Simulation summary

hydroxylated α-Al2O3(0001), with 15.3 bridging OH per nm², Al atom (bonded to C and 2 Cl, and to O of the surface) of intact adsorbed AlMeCl2, coverage 0.73 per nm² by PBEsol ΔSCF on r²SCAN+rVV10 geometries (remark: its lab check passed, but had no case like this) => binding energy offset of the aluminum 2p3/2 photoemission peak from the substrate's own peak 1.23 eV